GGA-PBE run on monoclinic ordered Hf0.25Zr0.5Ti0.25Si2 [Cm], applied [001]–[010] shear of +2.25% finished: mean nearest-neighbour (NN) spacing = 2.536 angstrom, minimum first-shell distance around Zr = 2.681 angstrom, d_max from Zr to its first coordination shell = 3.020 angstrom